Crystal & Space group & Case & Functional & Calculated bandgap energy [eV] & experiment \\
\hline
B$_{2}$PAs & I$\bar{4}$2d & - & HISS & 2.21 & - \\
FeNi & I4$_{1}$/amd & - & GGA-PBEsol & 0.00 & - \\
AlZn$_{5}$Y$_{6}$ & Cmmm & - & optPBE-vdW & 0.00 & - \\
Ba2IrRh3Ga10 & Cm & - & GGA-PBEsol & 0.00 & - \\
Sc$_{5}$Si$_{3}$(1 0 1) surface & I4/mcm & film 9.5 angstroms in thickness & HSE06 & 0.00 & bulk Sc5Si3 (P63/mcm): band gap = 0 eV (metallic, no gap) \\
BiAuTe & - & slab cut parallel to the (001) plane, slab thickness of about 10 Å, indexed in the ordered cell, Bi atoms nearest the surface replaced with In & r²SCAN & 0.30 & - \\
SnInCu$_{2}$ & Pmc2$_{1}$ & - & HSEsol+SOC & 0.00 & - \\
La2ZnRhO6 & P21/c & (010) surface, 5.7 Å film & HSE06 & 1.71 & - \\